Simulation summary

Within BLYP, LaScS3 (space group Cmcm) is found to have an energy of formation of -2.14 eV per atom.
Within WC, NaLiSeO4 (space group F-43m) (remark: doubtful) is found to have a hole mass (harmonic mean over directions) of 2.426 m_e.